trigonal cobalt gallium germanide Co2Ga2Ge [No. 164], Tl_Ga center, sublattice concentration 1/12 by PBEsol -> density of states within about 0.4 eV of the Fermi level 0.652 states/eV per atom
rhombohedral zirconium nitride Zr3N4 [No. 166], v_Zr[0] center (6-fold site), 28-atom simulation cell by DD-RSH-CAM -> calculated gap between filled and empty levels 0.000 eV, largest spin moment on one atom 0.304 μB
RbBi2 [Fd-3m], Pb substituting for Bi, 1 in 16 by r2SCAN (remark: doubtful: the k-mesh, or the interpolation on it, may be too coarse) -> substitution energy 0.37 eV
tetragonal NbRh3In2 intermetallic [No. 123] by r2SCAN -> lattice constant a 3.002 Å, lattice constant c 10.79 Å, density 10.79 g/cm³, mean distance to the nearest neighbour 2.773 Å, mean distance from Nb to its 8 nearest neighbours 2.776 Å